Calculated properties

hybrid DFT (HSE06) predicts that a defect pair of Si incorporated on the Al sublattice and N incorporated on the O sublattice in sapphire (alumina) (charge -1, spin 1/2, about C1 symmetry, nucleus: O with 3 Al at 1.77 to 1.89 Å, 2.49 Å from the atom with the most spin) (remark: this charge is never the stable one) has an isotropic ¹⁷O hyperfine coupling a of -101 MHz, an axial ¹⁷O hyperfine coupling b (A∥ = a + 2b) of -12.7 MHz, a quadrupole coupling eQVzz/h of ¹⁷O of 3.04 MHz, a field-gradient asymmetry η of 0.65, a net spin on the atom (in its Voronoi cell) of 0.099 electrons and a net s spin on the atom (in its PAW sphere) of 0.011 electrons.
hybrid DFT (HSE06) predicts that a defect pair of a vacancy on the O sublattice and Sc incorporated on the Zr sublattice in monoclinic zirconia (P2<sub>1</sub>/c, monoclinic) (charge +2, spin 1/2, on the O site with 3 Zr at a mean 2.09 Å, about C1 symmetry, nucleus: O with 3 Zr at 2.05 to 2.22 Å, 2.59 Å from the atom with the most spin) has an isotropic ¹⁷O hyperfine coupling a of -17.5 MHz, an axial ¹⁷O hyperfine coupling b (A∥ = a + 2b) of -14.6 MHz, a quadrupole coupling eQVzz/h of ¹⁷O of -1.73 MHz, a field-gradient asymmetry η of 0.79, a net spin on the atom (in its Voronoi cell) of 0.085 electrons and a net s spin on the atom (in its PAW sphere) of 0.003 electrons.
r2SCAN on HSE06 geometries predicts that Ag incorporated on the Hf sublattice in monoclinic hafnium oxide (charge -2, spin 1/2, about C1 symmetry, nucleus: O with 4 Hf at 2.10 to 2.27 Å, 4.47 Å from the atom with the most spin) (remark: in a test radical the isotropic part was over 25% off the all-electron value) has an isotropic ¹⁷O hyperfine coupling a of -6.42 MHz and an axial ¹⁷O hyperfine coupling b (A∥ = a + 2b) of -2.76 MHz.
hybrid DFT (HSE06) predicts that a defect pair of N incorporated on the O sublattice and F incorporated on the O sublattice in HZO (Pc, monoclinic) (polar orthorhombic phase, Hf and Zr in alternate (001) planes, charge +1, spin 1/2, on the O site with 1 Hf and 2 Zr at a mean 2.11 Å and the O site with 2 Hf and 1 Zr at a mean 2.11 Å, about C1 symmetry, nucleus: O with 2 Zr at 2.03 to 2.14 Å and 1 Hf at 2.14 Å, 2.82 Å from the atom with the most spin) (remark: this charge is never the stable one) has an isotropic ¹⁷O hyperfine coupling a of -9.31 MHz, an axial ¹⁷O hyperfine coupling b (A∥ = a + 2b) of -4.02 MHz, a quadrupole coupling eQVzz/h of ¹⁷O of 1.77 MHz, a field-gradient asymmetry η of 0.89, a net spin on the atom (in its Voronoi cell) of 0.022 electrons and a net s spin on the atom (in its PAW sphere) of 0.001 electrons.